Simulation summary

Task: estimate the RPBE//r2SCAN+rVV10 result for the reaction O-H* + Ti(C5Me5)(OMe)3 → O-Ti(C5Me5)(OMe)2* + MeOH (first ligand exchange) on hydroxylated anatase TiO2(001), OH_t density = 4.7 nm⁻² (t = terminal) (in-plane supercell area 1.28 nm²) (remark: r2SCAN+rVV10 missed its lab check on barriers; a lower path may exist).
Answer: E_a (relative to the adsorbed state) 1.04 eV, energy of the transition state above the separated reactants 1.02 eV, reverse barrier from the adsorbed products -0.03 eV and overall energy barrier including desorption (largest rise from any state to a later one) 1.07 eV

Q: What does DFT-r2SCAN give for Ag_i at the Te-core interstitial-type Frank partial in cadmium telluride (F-43m) (partial with b = 1/3⟨111⟩ bounding a (111) stacking fault, ξ ∥ ⟨110⟩, lowest-energy core of those found, 1 defect per 18.5 Å of line length) (remark: not checked against measurements; includes the potential of a charged line, which depends on the cell)?
A: The core-site defect level (+1/0) above bulk E_v is 0.62 eV and the core-site defect level (0/-1) above bulk E_v is 0.82 eV.

Task: estimate the harmonic transition-state theory on RPBE//rev-vdW-DF2 result for CF3CO* → CF2CO* + F* on Rh(100).
Answer: 200 °C forward rate constant, log10(k/s⁻¹) -0.4, 300 °C forward rate constant, log10(k/s⁻¹) 2.0, 400 °C forward rate constant, log10(k/s⁻¹) 3.6 and log10 of the reverse reaction rate per site in s⁻¹ at unit coverages and 300 °C 3.0

Task: estimate the G0W0@ωB97X-D3(BJ)//ωB97X-D3(BJ) result for gaseous Rh(hfac) (name: (hexafluoroacetylacetonato)rhodium) (remark: not checked against measurements; a ground state's spin is unsure).
Answer: electron binding energy of occupied level 31, numbered downward from the highest with degenerate levels taken together 38.2 eV and electron binding energy of occupied level 32, numbered downward from the highest with degenerate levels taken together 40.9 eV

Q: What does BEEF-vdW on rescaled rev-vdW-DF2 geometries give for In in place of one Ni atom in the top plane of the ferromagnetic Ni(100) surface (remark: the same calculation in rev-vdW-DF2 missed its lab check on pure metals)?
A: The energy to replace one nickel atom with indium, referred to gaseous InH3 less 3/2 H2 and to ferromagnetic solid nickel is -3.29 eV and the energy change on moving the impurity to this site from an equivalent site 5.2 Å below the surface is -1.56 eV.

Task: estimate the LAK on r2SCAN geometries result for an O atom (neighbours Ga at 1.91 Å (which has 4 O), In at 2.25 Å (5 O), In at 2.26 Å (5 O), In at 2.53 Å (6 O); 3.18 Å from the defect) at an O vacancy (charge +2; the missing O was bonded to 2 In and 2 Ga; nearest metals Ga at 2.3 Å, In at 2.3 Å, Ga at 2.4 Å, In at 2.6 Å and Ga at 3.4 Å) in amorphous oxide of In and Ga in the atomic ratio 3:1 (remark: such values missed their lab check; a learned potential made the glass; includes a lasting rearrangement of the glass).
Answer: ¹⁷O quadrupolar coupling constant C_Q 2.70 MHz and asymmetry η_Q of the quadrupole coupling tensor 0.80

Q: What does rev-vdW-DF2 give for the band of the bend of OH bonded to two Al (mixed with the bend of OH bonded to two Al and Ru; the lower in wavenumber of 2 such; one mode per cell) at the reacting site after the step O-H* + Ru(EtCp)2 → O-Ru(EtCp)* + EtCpH on hydroxylated α-Al2O3(0001), with 15.3 bridging OH per nm² (1.4 nm² cell) (remark: such values missed their lab check in r2SCAN+rVV10; the product may have lower forms; less sure, as it couples to atoms that were held)?
A: The harmonic normal-mode frequency is 598 1/cm.

Q: What does DFT-r2SCAN give for an ordered alloy with P substituting for 1 of 16 Ge atoms in germanium (Fd-3m) (R3m Ge15P cell, zero net charge, [111] tensile loading, transverse and shear stresses relaxed) (remark: on a k-mesh that may miss the band edges)?
A: The computed energy gap E_g at 12.5% elongation (top of the filled states to bottom of the empty states, vanishing if the solute adds free electrons or holes) is 0.00 eV, the computed energy gap E_g at 15% elongation (top of the filled states to bottom of the empty states, vanishing if the solute adds free electrons or holes) is 0.00 eV, the computed energy gap E_g at 17.5% elongation (top of the filled states to bottom of the empty states, vanishing if the solute adds free electrons or holes) is 0.00 eV and the computed energy gap E_g at 20% elongation (top of the filled states to bottom of the empty states, vanishing if the solute adds free electrons or holes) is 0.00 eV.

Task: estimate the DFT-r2SCAN result for palladium hopping between interstitial positions in tantalum (P42/mnm) (remark: this method missed its lab check).
Answer: highest saddle-point energy relative to the substitutional solute 4.57 eV

Task: estimate the transition-state theory on PBEsol with r2SCAN+rVV10's prefactor result for Pt/Ir(100) (single adatom) (remark: the same calculation in r2SCAN+rVV10 missed its lab check on barriers; the prefactor is assumed, and may be tenfold off).
Answer: rate per path of the adatom exchange mechanism with a surface-layer atom at 25 °C 3.6e-08 s⁻¹, rate per path of the adatom exchange mechanism with a surface-layer atom at 100 °C 0.00034 s⁻¹, rate per path of the adatom exchange mechanism with a surface-layer atom at 250 °C 11 s⁻¹ and rate per path of the adatom exchange mechanism with a surface-layer atom at 400 °C 3700 s⁻¹

Task: estimate the HSE06 on r2SCAN geometries result for an In atom (bonded to 5 O at 2.05 to 2.24 Å) in amorphous In-Ga-Zn oxide (In:Ga:Zn = 3:1:1) (defect-free, quenched sample 7) (remark: such values missed their lab check, which had only other elements; a learned potential made the glass).
Answer: quadrupole coupling constant C_Q of ¹¹⁵In 298 MHz

Task: estimate the rev-vdW-DF2 result for the band of the symmetric C-H stretch of CH3 bonded to C (6 modes per cell) at the reacting site after the step Si-H* + Hf(NEt2)4 → Si-Hf(NEt2)3* + HNEt2 on hydrogen-terminated silicon (100)-(2×1) with one hydrogen atom at each end of every dimer (1.2 nm² per periodic cell) (remark: the product may have lower forms).
Answer: avg. bond length (stretching bonds) 1.103 angstrom